Relaxed structures from a DFT study of Pt at the (10-11)[1-210] symmetric tilt grain boundary in hcp Ru

They can include metastable forms and reference structures, such as a clean host or a free molecule. Learned potentials proposed many of the starting structures, and made any amorphous part.

A periodic cell (PtRu139), relaxed in r2SCAN with the first 20 atoms held:
140
Lattice="6.7603 -4.8633 0 6.7603 4.8633 0 0 0 28.8611" pbc="T T T"
Ru 6.084 -2.667 0
Ru 8.788 -2.667 0
Ru 2.028 -0.428 0
Ru 4.732 -0.428 0
Ru 7.436 -0.428 0
Ru 10.14 -0.428 0
Ru 12.844 -0.428 0
Ru 4.732 2.196 0
Ru 7.436 2.196 0
Ru 10.14 2.196 0
Ru 7.436 -4.095 1.885
Ru 3.38 0.768 1.885
Ru 6.084 0.768 1.885
Ru 8.788 0.768 1.885
Ru 11.492 0.768 1.885
Ru 7.436 -4.095 26.977
Ru 3.38 0.768 26.977
Ru 6.084 0.768 26.977
Ru 8.788 0.768 26.977
Ru 11.492 0.768 26.977
Ru 4.731 -1.518 2.276
Ru 7.434 -1.518 2.276
Ru 10.138 -1.518 2.276
Ru 6.082 3.345 2.277
Ru 8.786 3.345 2.276
Ru 6.083 -3.009 3.974
Ru 8.787 -3.009 3.973
Ru 4.731 1.855 3.973
Ru 7.436 1.855 3.973
Ru 10.14 1.854 3.973
Ru 0.675 -0.392 4.295
Ru 3.379 -0.392 4.295
Ru 6.083 -0.392 4.296
Ru 8.787 -0.392 4.295
Ru 11.491 -0.392 4.295
Ru 4.73 -1.881 6.015
Ru 7.436 -1.881 6.014
Ru 10.14 -1.881 6.014
Ru 6.083 2.983 6.016
Ru 8.786 2.983 6.014
Ru 6.082 -4.124 6.361
Ru 2.026 0.739 6.36
Ru 4.731 0.741 6.36
Ru 7.433 0.741 6.36
Ru 10.138 0.739 6.36
Ru 3.38 -0.755 8.061
Ru 6.083 -0.756 8.065
Ru 8.786 -0.755 8.061
Ru 11.49 -0.753 8.063
Ru 7.436 4.111 8.063
Ru 4.73 -2.996 8.409
Ru 7.433 -2.996 8.409
Ru 3.377 1.865 8.411
Ru 6.082 1.864 8.411
Ru 8.786 1.865 8.411
Ru 2.021 0.381 10.135
Ru 4.728 0.375 10.128
Ru 7.435 0.375 10.128
Ru 10.142 0.381 10.135
Ru 12.842 0.375 10.129
Ru 3.373 -1.866 10.448
Ru 6.081 -1.87 10.448
Ru 8.789 -1.866 10.448
Ru 4.727 2.993 10.449
Ru 7.434 2.993 10.449
Ru 4.724 -3.364 12.141
Ru 7.441 -3.364 12.141
Ru 6.082 1.512 12.145
Ru 3.376 1.505 12.154
Ru 8.788 1.505 12.154
Ru 2.023 -0.783 12.542
Ru 4.726 -0.756 12.522
Ru 7.435 -0.756 12.522
Ru 10.137 -0.783 12.542
Ru 6.08 4.08 12.542
Ru 3.345 -2.224 14.431
Pt 6.081 -2.211 14.43
Ru 8.816 -2.224 14.431
Ru 0.681 0.39 14.43
Ru 3.377 0.397 14.43
Ru 6.08 0.429 14.43
Ru 8.783 0.397 14.43
Ru 11.479 0.39 14.431
Ru 4.708 2.651 14.431
Ru 7.454 2.651 14.431
Ru 2.023 -0.783 16.319
Ru 4.725 -0.756 16.34
Ru 7.434 -0.756 16.34
Ru 10.136 -0.783 16.319
Ru 6.08 4.08 16.319
Ru 4.723 -3.363 16.72
Ru 7.44 -3.363 16.72
Ru 3.376 1.506 16.707
Ru 6.081 1.513 16.715
Ru 8.787 1.506 16.707
Ru 3.373 -1.866 18.413
Ru 6.081 -1.87 18.414
Ru 8.789 -1.866 18.413
Ru 4.727 2.993 18.412
Ru 7.434 2.993 18.412
Ru 2.02 0.38 18.726
Ru 4.727 0.375 18.733
Ru 7.435 0.375 18.733
Ru 10.141 0.38 18.726
Ru 12.841 0.375 18.732
Ru 4.729 -2.997 20.452
Ru 7.433 -2.997 20.452
Ru 3.376 1.864 20.45
Ru 6.081 1.863 20.45
Ru 8.786 1.864 20.45
Ru 3.379 -0.755 20.8
Ru 6.082 -0.757 20.796
Ru 8.785 -0.755 20.8
Ru 11.489 -0.753 20.798
Ru 7.435 4.11 20.798
Ru 6.082 -4.123 22.5
Ru 2.026 0.74 22.501
Ru 4.731 0.741 22.501
Ru 7.434 0.741 22.501
Ru 10.138 0.74 22.501
Ru 4.73 -1.88 22.847
Ru 7.436 -1.88 22.847
Ru 10.14 -1.88 22.847
Ru 6.083 2.984 22.846
Ru 8.787 2.983 22.847
Ru 0.675 -0.392 24.567
Ru 3.379 -0.392 24.567
Ru 6.083 -0.392 24.566
Ru 8.787 -0.392 24.567
Ru 11.492 -0.392 24.567
Ru 6.083 -3.009 24.887
Ru 8.787 -3.009 24.888
Ru 4.731 1.854 24.888
Ru 7.435 1.854 24.888
Ru 10.14 1.854 24.888
Ru 4.731 -1.519 26.586
Ru 7.434 -1.519 26.586
Ru 10.138 -1.519 26.585
Ru 6.083 3.343 26.585
Ru 8.787 3.344 26.585

A periodic cell (PtRu139), relaxed in r2SCAN with the first 20 atoms held:
140
Lattice="6.7603 -4.8633 0 6.7603 4.8633 0 0 0 28.8611" pbc="T T T"
Ru 6.084 -2.667 0
Ru 8.788 -2.667 0
Ru 2.028 -0.428 0
Ru 4.732 -0.428 0
Ru 7.436 -0.428 0
Ru 10.14 -0.428 0
Ru 12.844 -0.428 0
Ru 4.732 2.196 0
Ru 7.436 2.196 0
Ru 10.14 2.196 0
Ru 7.436 -4.095 1.885
Ru 3.38 0.768 1.885
Ru 6.084 0.768 1.885
Ru 8.788 0.768 1.885
Ru 11.492 0.768 1.885
Ru 7.436 -4.095 26.977
Ru 3.38 0.768 26.977
Ru 6.084 0.768 26.977
Ru 8.788 0.768 26.977
Ru 11.492 0.768 26.977
Ru 4.73 -1.519 2.276
Ru 7.434 -1.519 2.277
Ru 10.138 -1.518 2.276
Ru 6.082 3.345 2.276
Ru 8.786 3.345 2.276
Ru 6.083 -3.009 3.974
Ru 8.788 -3.009 3.974
Ru 4.732 1.854 3.972
Ru 7.435 1.855 3.973
Ru 10.139 1.854 3.972
Ru 0.675 -0.391 4.296
Ru 3.379 -0.392 4.295
Ru 6.082 -0.392 4.295
Ru 8.788 -0.393 4.296
Ru 11.491 -0.392 4.295
Ru 4.73 -1.882 6.015
Ru 7.435 -1.881 6.013
Ru 10.14 -1.882 6.015
Ru 6.082 2.983 6.015
Ru 8.788 2.983 6.015
Ru 6.082 -4.122 6.359
Ru 2.026 0.741 6.359
Ru 4.731 0.739 6.358
Ru 7.434 0.738 6.363
Ru 10.137 0.739 6.358
Ru 3.38 -0.756 8.064
Ru 6.08 -0.752 8.061
Ru 8.789 -0.752 8.061
Ru 11.489 -0.755 8.065
Ru 7.435 4.108 8.062
Ru 4.733 -2.995 8.414
Ru 7.433 -2.998 8.413
Ru 3.374 1.868 8.414
Ru 6.081 1.866 8.408
Ru 8.786 1.866 8.408
Ru 2.029 0.373 10.13
Ru 4.728 0.378 10.132
Ru 7.434 0.392 10.114
Ru 10.14 0.378 10.132
Ru 12.838 0.374 10.13
Ru 6.075 -1.877 10.436
Ru 8.791 -1.877 10.436
Ru 3.379 -1.868 10.455
Ru 4.727 2.995 10.455
Ru 7.433 2.996 10.453
Ru 7.434 -3.414 12.137
Ru 6.076 1.523 12.149
Ru 8.792 1.523 12.149
Ru 4.734 -3.359 12.154
Ru 3.373 1.505 12.154
Ru 2.041 -0.784 12.546
Pt 7.432 -0.807 12.539
Ru 6.063 4.079 12.546
Ru 4.707 -0.781 12.552
Ru 10.157 -0.782 12.552
Ru 3.378 -2.208 14.444
Ru 0.672 0.415 14.432
Ru 3.378 0.408 14.436
Ru 6.075 0.419 14.438
Ru 8.789 0.42 14.439
Ru 11.486 0.408 14.436
Ru 4.727 2.655 14.444
Ru 7.432 2.654 14.441
Ru 6.063 -2.222 14.482
Ru 8.802 -2.222 14.482
Ru 2.022 -0.777 16.321
Ru 4.727 -0.773 16.326
Ru 7.432 -0.779 16.323
Ru 10.136 -0.773 16.326
Ru 6.081 4.086 16.321
Ru 7.433 -3.354 16.712
Ru 4.733 -3.35 16.706
Ru 3.373 1.514 16.706
Ru 6.081 1.51 16.713
Ru 8.786 1.511 16.712
Ru 3.378 -1.866 18.411
Ru 6.081 -1.864 18.412
Ru 8.784 -1.865 18.413
Ru 4.727 2.997 18.411
Ru 7.433 2.997 18.411
Ru 2.026 0.38 18.733
Ru 4.73 0.379 18.736
Ru 7.433 0.382 18.73
Ru 10.136 0.379 18.736
Ru 12.84 0.38 18.733
Ru 4.729 -2.996 20.451
Ru 7.433 -2.996 20.452
Ru 3.377 1.867 20.451
Ru 6.082 1.868 20.452
Ru 8.784 1.868 20.452
Ru 3.377 -0.752 20.798
Ru 6.082 -0.752 20.798
Ru 8.786 -0.753 20.799
Ru 11.491 -0.752 20.797
Ru 7.434 4.111 20.797
Ru 6.082 -4.121 22.501
Ru 2.026 0.743 22.501
Ru 4.73 0.743 22.502
Ru 7.434 0.742 22.501
Ru 10.138 0.743 22.501
Ru 4.731 -1.878 22.847
Ru 7.435 -1.877 22.847
Ru 10.139 -1.878 22.847
Ru 6.083 2.986 22.848
Ru 8.787 2.986 22.848
Ru 0.675 -0.39 24.567
Ru 3.379 -0.39 24.567
Ru 6.083 -0.391 24.567
Ru 8.787 -0.39 24.567
Ru 11.491 -0.39 24.567
Ru 6.083 -3.008 24.888
Ru 8.787 -3.008 24.888
Ru 4.731 1.855 24.888
Ru 7.435 1.855 24.888
Ru 10.139 1.855 24.888
Ru 4.73 -1.519 26.585
Ru 7.435 -1.519 26.586
Ru 10.139 -1.519 26.585
Ru 6.082 3.344 26.585
Ru 8.786 3.344 26.585

A periodic cell (PtRu139), relaxed in r2SCAN with the first 20 atoms held:
140
Lattice="6.7603 -4.8633 0 6.7603 4.8633 0 0 0 28.8611" pbc="T T T"
Ru 6.084 -2.667 0
Ru 8.788 -2.667 0
Ru 2.028 -0.428 0
Ru 4.732 -0.428 0
Ru 7.436 -0.428 0
Ru 10.14 -0.428 0
Ru 12.844 -0.428 0
Ru 4.732 2.196 0
Ru 7.436 2.196 0
Ru 10.14 2.196 0
Ru 7.436 -4.095 1.885
Ru 3.38 0.768 1.885
Ru 6.084 0.768 1.885
Ru 8.788 0.768 1.885
Ru 11.492 0.768 1.885
Ru 7.436 -4.095 26.977
Ru 3.38 0.768 26.977
Ru 6.084 0.768 26.977
Ru 8.788 0.768 26.977
Ru 11.492 0.768 26.977
Ru 4.73 -1.518 2.276
Ru 7.434 -1.518 2.277
Ru 10.138 -1.518 2.276
Ru 6.083 3.345 2.276
Ru 8.786 3.345 2.276
Ru 6.083 -3.008 3.973
Ru 8.788 -3.008 3.973
Ru 4.732 1.856 3.973
Ru 7.435 1.857 3.974
Ru 10.139 1.856 3.973
Ru 0.675 -0.391 4.295
Ru 3.379 -0.391 4.295
Ru 6.084 -0.39 4.294
Ru 8.786 -0.39 4.295
Ru 11.491 -0.391 4.296
Ru 4.732 -1.879 6.01
Ru 7.435 -1.88 6.017
Ru 10.138 -1.879 6.01
Ru 6.082 2.987 6.014
Ru 8.788 2.987 6.014
Ru 6.082 -4.12 6.359
Ru 2.026 0.744 6.359
Ru 4.729 0.742 6.36
Ru 7.434 0.742 6.36
Ru 10.139 0.742 6.36
Ru 6.081 -0.751 8.061
Ru 8.789 -0.751 8.061
Ru 3.372 -0.745 8.072
Ru 11.497 -0.744 8.072
Ru 7.435 4.109 8.062
Ru 4.726 -2.991 8.407
Ru 7.434 -2.993 8.407
Ru 3.381 1.873 8.407
Ru 6.082 1.868 8.411
Ru 8.784 1.868 8.411
Ru 2.039 0.373 10.115
Ru 4.725 0.38 10.129
Ru 7.433 0.381 10.13
Ru 10.142 0.38 10.129
Ru 12.828 0.374 10.115
Ru 6.069 -1.848 10.431
Ru 8.797 -1.848 10.43
Ru 3.375 -1.87 10.454
Ru 4.73 2.993 10.454
Ru 7.433 2.997 10.453
Ru 4.714 -3.359 12.149
Ru 3.394 1.505 12.149
Pt 7.434 -3.341 12.158
Ru 6.072 1.503 12.156
Ru 8.795 1.503 12.157
Ru 4.73 -0.783 12.547
Ru 10.134 -0.783 12.547
Ru 7.432 -0.726 12.536
Ru 2.026 -0.807 12.559
Ru 6.077 4.056 12.559
Ru 3.377 -2.212 14.429
Ru 3.38 0.41 14.432
Ru 6.077 0.407 14.436
Ru 8.787 0.407 14.436
Ru 11.484 0.41 14.432
Ru 7.432 2.641 14.433
Ru 4.727 2.651 14.429
Ru 6.075 -2.209 14.471
Ru 8.789 -2.209 14.47
Ru 0.672 0.391 14.457
Ru 2.021 -0.779 16.321
Ru 4.726 -0.789 16.318
Ru 7.432 -0.786 16.324
Ru 10.137 -0.788 16.318
Ru 6.082 4.084 16.321
Ru 4.73 -3.362 16.712
Ru 7.433 -3.36 16.72
Ru 3.377 1.501 16.712
Ru 6.08 1.507 16.715
Ru 8.786 1.507 16.715
Ru 3.379 -1.873 18.413
Ru 6.08 -1.872 18.412
Ru 8.785 -1.872 18.412
Ru 4.726 2.99 18.413
Ru 7.433 2.992 18.412
Ru 2.026 0.373 18.734
Ru 4.729 0.373 18.731
Ru 7.433 0.375 18.73
Ru 10.136 0.373 18.731
Ru 12.839 0.373 18.734
Ru 4.728 -3.001 20.452
Ru 7.433 -3.001 20.452
Ru 3.377 1.862 20.452
Ru 6.081 1.864 20.452
Ru 8.784 1.863 20.451
Ru 3.378 -0.758 20.798
Ru 6.082 -0.756 20.799
Ru 8.786 -0.756 20.799
Ru 11.49 -0.758 20.798
Ru 7.434 4.106 20.798
Ru 6.082 -4.124 22.501
Ru 2.026 0.739 22.501
Ru 4.73 0.738 22.501
Ru 7.434 0.739 22.501
Ru 10.138 0.739 22.502
Ru 4.731 -1.881 22.848
Ru 7.435 -1.881 22.847
Ru 10.139 -1.881 22.848
Ru 6.083 2.982 22.848
Ru 8.787 2.982 22.848
Ru 0.675 -0.393 24.567
Ru 3.379 -0.393 24.567
Ru 6.083 -0.393 24.567
Ru 8.787 -0.393 24.567
Ru 11.491 -0.393 24.567
Ru 6.083 -3.01 24.888
Ru 8.787 -3.01 24.888
Ru 4.731 1.853 24.888
Ru 7.435 1.853 24.889
Ru 10.139 1.853 24.888
Ru 4.73 -1.52 26.585
Ru 7.434 -1.52 26.586
Ru 10.139 -1.52 26.586
Ru 6.082 3.344 26.585
Ru 8.787 3.344 26.586

A periodic cell (PtRu139), relaxed in r2SCAN with the first 20 atoms held:
140
Lattice="6.7603 -4.8633 0 6.7603 4.8633 0 0 0 28.8611" pbc="T T T"
Ru 6.084 -2.667 0
Ru 8.788 -2.667 0
Ru 2.028 -0.428 0
Ru 4.732 -0.428 0
Ru 7.436 -0.428 0
Ru 10.14 -0.428 0
Ru 12.844 -0.428 0
Ru 4.732 2.196 0
Ru 7.436 2.196 0
Ru 10.14 2.196 0
Ru 7.436 -4.095 1.885
Ru 3.38 0.768 1.885
Ru 6.084 0.768 1.885
Ru 8.788 0.768 1.885
Ru 11.492 0.768 1.885
Ru 7.436 -4.095 26.977
Ru 3.38 0.768 26.977
Ru 6.084 0.768 26.977
Ru 8.788 0.768 26.977
Ru 11.492 0.768 26.977
Ru 4.73 -1.518 2.276
Ru 7.434 -1.518 2.276
Ru 10.138 -1.518 2.276
Ru 6.082 3.345 2.276
Ru 8.786 3.345 2.276
Ru 6.083 -3.008 3.973
Ru 8.787 -3.008 3.973
Ru 4.731 1.855 3.972
Ru 7.435 1.855 3.974
Ru 10.14 1.855 3.972
Ru 0.674 -0.391 4.295
Ru 3.378 -0.392 4.295
Ru 6.083 -0.391 4.294
Ru 8.787 -0.391 4.294
Ru 11.491 -0.392 4.295
Ru 4.731 -1.879 6.013
Ru 7.435 -1.878 6.013
Ru 10.139 -1.879 6.013
Ru 6.082 2.984 6.014
Ru 8.787 2.984 6.014
Ru 6.08 -4.122 6.36
Ru 2.026 0.742 6.36
Ru 4.73 0.742 6.359
Ru 7.433 0.743 6.36
Ru 10.137 0.742 6.359
Ru 3.38 -0.754 8.063
Ru 6.082 -0.752 8.063
Ru 8.787 -0.752 8.062
Ru 11.488 -0.754 8.064
Ru 7.434 4.111 8.06
Ru 4.731 -2.997 8.406
Ru 7.433 -2.997 8.409
Ru 3.375 1.866 8.406
Ru 6.081 1.869 8.409
Ru 8.785 1.869 8.409
Ru 2.027 0.383 10.125
Ru 4.727 0.381 10.131
Ru 7.433 0.38 10.13
Ru 10.139 0.381 10.131
Ru 12.839 0.383 10.125
Ru 6.077 -1.865 10.445
Ru 8.788 -1.865 10.445
Ru 7.432 2.995 10.449
Ru 3.371 -1.861 10.455
Ru 4.734 3.002 10.455
Ru 4.732 -3.353 12.148
Ru 7.434 -3.334 12.108
Ru 3.376 1.51 12.148
Ru 6.081 1.504 12.149
Ru 8.786 1.504 12.149
Ru 2.036 -0.788 12.518
Ru 4.725 -0.773 12.541
Ru 7.431 -0.777 12.548
Ru 10.138 -0.773 12.541
Ru 6.067 4.075 12.518
Ru 3.378 -2.206 14.431
Ru 6.068 -2.17 14.431
Ru 8.796 -2.17 14.431
Pt 0.671 0.413 14.431
Ru 3.378 0.415 14.431
Ru 6.067 0.418 14.431
Ru 8.797 0.418 14.43
Ru 11.484 0.415 14.431
Ru 7.432 2.628 14.43
Ru 4.725 2.657 14.431
Ru 2.036 -0.788 16.344
Ru 4.725 -0.773 16.32
Ru 7.431 -0.777 16.313
Ru 10.137 -0.773 16.32
Ru 6.067 4.075 16.343
Ru 4.731 -3.352 16.713
Ru 3.375 1.511 16.712
Ru 6.081 1.505 16.712
Ru 8.785 1.505 16.712
Ru 7.434 -3.333 16.752
Ru 3.371 -1.861 18.406
Ru 6.076 -1.865 18.416
Ru 8.788 -1.865 18.417
Ru 4.734 3.002 18.406
Ru 7.432 2.996 18.413
Ru 2.026 0.382 18.736
Ru 4.726 0.381 18.73
Ru 7.432 0.379 18.731
Ru 10.138 0.381 18.73
Ru 12.838 0.382 18.735
Ru 4.731 -2.998 20.456
Ru 7.433 -2.998 20.452
Ru 3.374 1.865 20.456
Ru 6.081 1.868 20.452
Ru 8.784 1.868 20.452
Ru 3.379 -0.755 20.798
Ru 6.081 -0.753 20.799
Ru 8.786 -0.753 20.799
Ru 11.488 -0.755 20.798
Ru 7.434 4.111 20.802
Ru 6.081 -4.121 22.501
Ru 2.027 0.742 22.501
Ru 4.73 0.743 22.502
Ru 7.434 0.743 22.501
Ru 10.138 0.742 22.502
Ru 4.731 -1.878 22.849
Ru 7.435 -1.877 22.849
Ru 10.139 -1.878 22.849
Ru 6.082 2.985 22.848
Ru 8.787 2.985 22.848
Ru 0.675 -0.391 24.567
Ru 3.378 -0.391 24.568
Ru 6.083 -0.39 24.568
Ru 8.787 -0.39 24.568
Ru 11.491 -0.391 24.568
Ru 6.083 -3.008 24.888
Ru 8.787 -3.008 24.888
Ru 4.731 1.855 24.889
Ru 7.435 1.855 24.888
Ru 10.139 1.855 24.889
Ru 4.731 -1.519 26.586
Ru 7.434 -1.519 26.586
Ru 10.138 -1.519 26.586
Ru 6.082 3.344 26.586
Ru 8.787 3.344 26.586

A slab (PtRu139), relaxed in r2SCAN with the first 20 atoms held:
140
Lattice="6.7603 -4.8633 0 6.7603 4.8633 0 0 0 39.89" pbc="T T F"
Ru 7.432 -4.081 17.035
Ru 3.376 0.782 17.035
Ru 6.08 0.782 17.035
Ru 8.784 0.782 17.035
Ru 11.488 0.782 17.035
Ru 6.08 -2.662 18.92
Ru 8.784 -2.662 18.92
Ru 2.024 -0.418 18.92
Ru 4.728 -0.418 18.92
Ru 7.432 -0.418 18.92
Ru 10.136 -0.418 18.92
Ru 12.84 -0.418 18.92
Ru 4.728 2.201 18.92
Ru 7.432 2.201 18.92
Ru 10.136 2.201 18.92
Ru 7.432 -4.086 20.806
Ru 3.376 0.777 20.806
Ru 6.08 0.777 20.806
Ru 8.784 0.777 20.806
Ru 11.488 0.777 20.806
Pt 7.431 -0.754 6.394
Ru 2.038 -0.721 6.506
Ru 4.707 -0.711 6.5
Ru 10.156 -0.711 6.5
Ru 6.065 4.143 6.507
Ru 4.731 -3.362 6.79
Ru 7.431 -3.408 6.777
Ru 3.37 1.502 6.791
Ru 6.078 1.505 6.777
Ru 8.783 1.505 6.777
Ru 3.376 -1.835 8.435
Ru 4.725 3.029 8.435
Ru 7.431 3.026 8.44
Ru 6.067 -1.853 8.466
Ru 8.794 -1.853 8.466
Ru 2.02 0.393 8.765
Ru 4.73 0.401 8.764
Ru 7.43 0.414 8.781
Ru 10.13 0.4 8.764
Ru 12.84 0.393 8.765
Ru 4.735 -2.977 10.506
Ru 7.431 -2.982 10.514
Ru 3.366 1.887 10.506
Ru 6.082 1.872 10.512
Ru 8.779 1.872 10.512
Ru 3.375 -0.741 10.854
Ru 6.078 -0.735 10.857
Ru 8.785 -0.735 10.857
Ru 11.488 -0.741 10.854
Ru 7.431 4.125 10.856
Ru 6.08 -4.107 12.554
Ru 2.023 0.757 12.554
Ru 4.729 0.754 12.555
Ru 7.431 0.753 12.551
Ru 10.134 0.754 12.555
Ru 4.726 -1.866 12.902
Ru 7.431 -1.864 12.907
Ru 10.137 -1.866 12.902
Ru 6.078 2.999 12.902
Ru 8.784 2.999 12.901
Ru 0.671 -0.38 14.625
Ru 3.375 -0.38 14.625
Ru 6.078 -0.381 14.626
Ru 8.785 -0.381 14.626
Ru 11.488 -0.38 14.625
Ru 6.08 -2.997 14.942
Ru 8.783 -2.997 14.942
Ru 4.728 1.867 14.942
Ru 7.432 1.868 14.943
Ru 10.136 1.867 14.943
Ru 4.727 -1.508 16.642
Ru 7.431 -1.506 16.641
Ru 10.135 -1.508 16.642
Ru 6.079 3.356 16.642
Ru 8.783 3.356 16.642
Ru 4.727 -1.509 21.198
Ru 7.431 -1.509 21.198
Ru 10.136 -1.509 21.198
Ru 6.079 3.355 21.198
Ru 8.784 3.355 21.198
Ru 6.08 -2.999 22.896
Ru 8.784 -2.999 22.896
Ru 4.728 1.864 22.897
Ru 7.432 1.864 22.897
Ru 10.136 1.864 22.897
Ru 0.671 -0.382 23.218
Ru 3.375 -0.382 23.218
Ru 6.08 -0.382 23.218
Ru 8.784 -0.382 23.218
Ru 11.488 -0.382 23.218
Ru 4.728 -1.869 24.939
Ru 7.432 -1.868 24.939
Ru 10.136 -1.869 24.939
Ru 6.079 2.995 24.939
Ru 8.784 2.995 24.939
Ru 6.079 -4.112 25.283
Ru 2.023 0.751 25.282
Ru 4.727 0.751 25.283
Ru 7.431 0.752 25.283
Ru 10.135 0.752 25.283
Ru 3.375 -0.74 26.991
Ru 6.079 -0.74 26.991
Ru 8.784 -0.74 26.991
Ru 11.488 -0.74 26.991
Ru 7.431 4.123 26.991
Ru 4.727 -2.986 27.335
Ru 7.431 -2.986 27.335
Ru 3.375 1.877 27.335
Ru 6.079 1.878 27.335
Ru 8.783 1.878 27.335
Ru 2.023 0.384 29.038
Ru 4.727 0.384 29.038
Ru 7.432 0.384 29.038
Ru 10.136 0.384 29.038
Ru 12.84 0.384 29.038
Ru 3.374 -1.86 29.379
Ru 6.079 -1.86 29.379
Ru 8.783 -1.86 29.379
Ru 4.726 3.003 29.379
Ru 7.431 3.003 29.379
Ru 4.726 -3.341 31.128
Ru 7.43 -3.341 31.128
Ru 3.374 1.522 31.128
Ru 6.078 1.522 31.128
Ru 8.782 1.522 31.128
Ru 2.022 -0.715 31.452
Ru 4.726 -0.715 31.452
Ru 7.43 -0.715 31.452
Ru 10.135 -0.715 31.452
Ru 6.078 4.148 31.452
Ru 3.375 -2.25 33.11
Ru 6.079 -2.25 33.11
Ru 8.783 -2.25 33.11
Ru 4.727 2.613 33.11
Ru 7.431 2.613 33.11
Ru 0.671 0.406 33.39
Ru 3.375 0.406 33.39
Ru 6.079 0.406 33.39
Ru 8.783 0.406 33.39
Ru 11.487 0.406 33.39

A slab (PtRu139), relaxed in r2SCAN with the first 20 atoms held:
140
Lattice="6.7603 -4.8633 0 6.7603 4.8633 0 0 0 39.89" pbc="T T F"
Ru 7.432 -4.081 17.035
Ru 3.376 0.782 17.035
Ru 6.08 0.782 17.035
Ru 8.784 0.782 17.035
Ru 11.488 0.782 17.035
Ru 6.08 -2.662 18.92
Ru 8.784 -2.662 18.92
Ru 2.024 -0.418 18.92
Ru 4.728 -0.418 18.92
Ru 7.432 -0.418 18.92
Ru 10.136 -0.418 18.92
Ru 12.84 -0.418 18.92
Ru 4.728 2.201 18.92
Ru 7.432 2.201 18.92
Ru 10.136 2.201 18.92
Ru 7.432 -4.086 20.806
Ru 3.376 0.777 20.806
Ru 6.08 0.777 20.806
Ru 8.784 0.777 20.806
Ru 11.488 0.777 20.806
Ru 2.024 -0.716 6.502
Ru 4.728 -0.716 6.502
Ru 7.432 -0.716 6.502
Ru 10.136 -0.716 6.502
Ru 6.08 4.147 6.502
Ru 4.727 -3.373 6.782
Ru 7.431 -3.374 6.782
Ru 3.375 1.49 6.782
Ru 6.079 1.49 6.782
Ru 8.783 1.49 6.782
Ru 3.375 -1.839 8.439
Ru 6.079 -1.839 8.439
Ru 8.783 -1.839 8.439
Ru 4.727 3.024 8.439
Ru 7.431 3.024 8.439
Ru 2.022 0.398 8.764
Ru 4.726 0.398 8.764
Ru 7.43 0.398 8.764
Ru 10.134 0.398 8.764
Ru 12.838 0.398 8.764
Ru 4.727 -2.984 10.514
Ru 7.431 -2.984 10.514
Ru 3.375 1.88 10.514
Ru 6.079 1.88 10.514
Ru 8.783 1.88 10.514
Ru 3.376 -0.74 10.853
Ru 6.08 -0.74 10.853
Ru 8.784 -0.74 10.853
Ru 11.488 -0.74 10.853
Ru 7.432 4.123 10.853
Ru 6.08 -4.108 12.552
Ru 2.023 0.756 12.552
Ru 4.728 0.756 12.552
Ru 7.432 0.756 12.552
Ru 10.136 0.756 12.552
Ru 4.727 -1.864 12.903
Ru 7.432 -1.864 12.903
Ru 10.136 -1.864 12.903
Ru 6.079 2.999 12.903
Ru 8.784 2.999 12.903
Ru 0.671 -0.38 14.626
Ru 3.375 -0.38 14.626
Ru 6.08 -0.38 14.626
Ru 8.784 -0.38 14.626
Ru 11.488 -0.38 14.626
Ru 6.08 -2.996 14.941
Ru 8.784 -2.996 14.941
Ru 4.728 1.867 14.941
Ru 7.432 1.867 14.941
Ru 10.136 1.867 14.941
Ru 4.727 -1.507 16.642
Ru 7.431 -1.507 16.642
Ru 10.136 -1.507 16.642
Ru 6.079 3.356 16.642
Ru 8.783 3.356 16.641
Ru 4.728 -1.508 21.198
Ru 7.431 -1.508 21.198
Ru 10.135 -1.509 21.198
Ru 6.079 3.355 21.198
Ru 8.784 3.355 21.198
Ru 6.08 -2.998 22.898
Ru 8.784 -2.999 22.897
Ru 4.728 1.865 22.897
Ru 7.432 1.864 22.897
Ru 10.137 1.865 22.897
Ru 0.671 -0.382 23.218
Ru 3.375 -0.382 23.218
Ru 6.08 -0.382 23.218
Ru 8.784 -0.382 23.218
Ru 11.488 -0.382 23.218
Ru 4.727 -1.869 24.938
Ru 7.432 -1.869 24.938
Ru 10.137 -1.869 24.939
Ru 6.079 2.996 24.94
Ru 8.782 2.995 24.939
Ru 6.079 -4.113 25.283
Ru 2.023 0.751 25.283
Ru 4.728 0.752 25.284
Ru 7.431 0.752 25.284
Ru 10.135 0.751 25.283
Ru 3.376 -0.742 26.989
Ru 6.079 -0.741 26.998
Ru 8.783 -0.742 26.989
Ru 11.485 -0.74 26.99
Ru 7.434 4.124 26.99
Ru 4.727 -2.983 27.335
Ru 7.431 -2.983 27.335
Ru 3.373 1.876 27.336
Ru 6.079 1.878 27.336
Ru 8.786 1.876 27.336
Ru 4.727 0.381 29.035
Ru 7.432 0.381 29.035
Ru 12.84 0.383 29.035
Ru 2.015 0.393 29.054
Ru 10.143 0.393 29.053
Ru 3.373 -1.856 29.378
Ru 6.079 -1.868 29.386
Ru 8.784 -1.856 29.378
Ru 4.727 3.002 29.378
Ru 7.43 3.002 29.378
Ru 4.718 -3.353 31.112
Ru 7.439 -3.354 31.112
Ru 3.375 1.517 31.128
Ru 6.078 1.521 31.121
Ru 8.782 1.517 31.128
Ru 4.723 -0.696 31.446
Ru 7.433 -0.696 31.445
Ru 6.078 4.142 31.443
Ru 2.022 -0.725 31.46
Ru 10.135 -0.724 31.459
Ru 3.357 -2.266 33.113
Ru 8.801 -2.265 33.112
Ru 4.718 2.613 33.111
Ru 7.439 2.614 33.11
Pt 6.079 -2.235 33.208
Ru 0.68 0.374 33.396
Ru 3.375 0.4 33.391
Ru 6.079 0.441 33.389
Ru 8.781 0.4 33.39
Ru 11.477 0.374 33.396
